SevenNet-l3i5 (machine-learned potential) run on NiSi₂ (0001) in P-3m1, #164, 5.3 Å film finished: γ_surf = 1.4 J/m^2
DFT-PBEsol run on monoclinic HfO2 in P21/c, (010) surface, 7.7 Å film finished: γ_surf = 2.7 J/m^2